one F atom replacing one O atom in a-InGaZnO4 at a reduced density of 4.75 g/cm³ (EF at the CBM, chemical potentials referenced to ½F2 and ½O2) was studied in HSE06 (remark: a learned potential made the glass; not checked against measurements), where its SD of E_form over sites (charge state +1) equals 0.28 eV.